With r²SCAN, we obtain for Co2RhAl8 [Immm] a formation energy from the elements of -0.43 eV per atom.
Calculations on BaBeS2 [Ama2] with HSE06 yield a computed direct gap E<sub>g</sub>^dir of 3.91 eV and a computed band gap with SOC of 3.76 eV.
With HSE06, we obtain for Cu<sub>3</sub>MgO<sub>4</sub> [#25] a computed direct gap E<sub>g</sub>^dir of 2.56 eV.
With r²SCAN, we obtain for V<sub>2</sub>NiSi<sub>2</sub> [#12] a magnetic moment of 0.00 μB/atom.
With r²SCAN, we obtain for V6W5Ge [Immm] a mean imaginary dielectric constant ε₂ due to interband transitions at wavelengths of 800 to 2500 nm of 57.
With r2SCAN+rVV10, we obtain for Ba<sub>3</sub>InCmS<sub>6</sub> [#167] an average electron effective mass of 0.83 m_0.
With r²SCAN, we obtain for La<sub>8</sub>PdAg<sub>2</sub> [#12] an average Bader charge of La of 0.70 e, an average Bader charge of Pd of -2.04 e and an average Bader charge of Ag of -1.77 e.
With r2SCAN+rVV10 shifted to the HSE06 gap, we obtain for Tl<sub>4</sub>GeSiSe<sub>6</sub> [#1] a computed absorption onset energy minus bandgap of 0.34 eV, a direct absorption edge (α = 10 μm⁻¹) of 2.39 eV, a direct-transition absorption coefficient α(589 nm) of 1.0 per μm and a maximum theoretical PV efficiency for a 0.5-micrometer-thick absorber (direct absorption only) of 18.2 %.
With r2SCAN+U, we obtain for CuCo<sub>3</sub>(PO<sub>4</sub>)<sub>4</sub> [#6] a logarithmic volume derivative of the magnetic moment of 0.03 and a modulus of hydrostatic compression of 43.2 GPa.
With r2SCAN+U, we obtain for MnVO(PO4) [P-1] a C<sub>24</sub> of 11.9 GPa, a C<sub>25</sub> of -2.0 GPa, a C<sub>26</sub> of 2.1 GPa, a C<sub>34</sub> of 20.0 GPa, a C<sub>35</sub> of -5.4 GPa and a C<sub>36</sub> of 23.5 GPa.
With r²SCAN, we obtain for Mg2RhSn2 [C2/m] a nearest-neighbour Rh–Sn distance of 2.62 Å and a nearest-neighbour Mg–Rh distance of 2.82 Å.
Calculations on Sr<sub>5</sub>AgIn<sub>4</sub> [#123] with r²SCAN yield a width of the hyperbolic frequency range of 0.00 eV and a mean imaginary dielectric constant ε₂ due to interband transitions at wavelengths of 800 to 2500 nm of 22.
With r²SCAN, we obtain for SmRu<sub>4</sub>B<sub>4</sub> [#142] (remark: metallic, and in good metals electrons carry most of the heat) a ratio of bulk to shear moduli (K/G) of 2.18, a longitudinal wave speed c<sub>L</sub> of 6.59 km/s, a speed of sound (transverse waves) of 3.52 km/s, a Debye-averaged speed of sound of 3.93 km/s, a T<sub>D</sub> of 515 K and a theoretical minimum κ<sub>L</sub> of 1.5 W/(m·K).
With r²SCAN, we obtain for Li<sub>5</sub>TcO<sub>5</sub> [#12] an energy above the hull (EAH) of 13 meV atom⁻¹, an energy of cohesion of 4.57 eV per atom and a volumetric mass density of 3.47 g/cm^3.
With r²SCAN, we obtain for Ra<sub>5</sub>Al<sub>5</sub>Pb [#187] a DOS(E<sub>F</sub>) of 0.37 per eV per atom.
With r²SCAN, we obtain for NiAu<sub>6</sub>Zn [#123] a formation energy from the elements of -0.01 eV per atom.
Calculations on HfPt2Cu [I4/mmm] with r²SCAN yield a wavelength of the reflectance dip of 600 nm and a reflectance at the local minimum of the reflection spectrum of 48 %.
With r2SCAN+U, we obtain for MgCoTeO<sub>6</sub> [#163] an in-plane electron effective mass m*<sub>ab</sub> of 4.9 m_0 and an electron effective mass along c of 23 m_0.
Calculations on C<sub>2</sub>H<sub>8</sub>I<sub>2</sub>N<sub>4</sub>S<sub>2</sub> [#15] with r2SCAN+rVV10 yield a computed electronic band gap of 2.47 eV.
Calculations on SrCo<sub>3</sub>Ga<sub>2</sub> [#191] with r²SCAN yield an average Bader charge of Sr of 1.30 e, an average Bader charge of Co of -0.32 e and an average Bader charge of Ga of -0.17 e.
Calculations on NpSb [#123] with r2SCAN+rVV10 yield a R at λ = 450 nm of 48 %, a R at λ = 550 nm of 47 %, a R at λ = 633 nm of 47 % and a R at λ = 650 nm of 47 %.
Calculations on MnHC<sub>2</sub>O<sub>3</sub> [#14] with r²SCAN yield a C<sub>44</sub> of 26.9 GPa, a C<sub>55</sub> of 8.6 GPa, a C<sub>66</sub> of 16.9 GPa, a C<sub>15</sub> of 4.3 GPa, a C<sub>25</sub> of -0.6 GPa and a C<sub>35</sub> of 17.0 GPa.
With r²SCAN, we obtain for Y2CoGe6 [Amm2] an yttrium 4d density of states at the Fermi energy per eV per yttrium atom of 0.53, a cobalt 3d density of states at the Fermi energy per eV per cobalt atom of 0.99, a germanium 4s density of states at the Fermi energy per eV per germanium atom of 0.018 and a germanium 4p density of states at the Fermi energy per eV per germanium atom of 0.26.
Calculations on Mg<sub>2</sub>Ni [#70] with r²SCAN yield a width of the hyperbolic frequency range of 0.00 eV and a mean imaginary dielectric constant ε₂ due to interband transitions at wavelengths of 800 to 2500 nm of 29.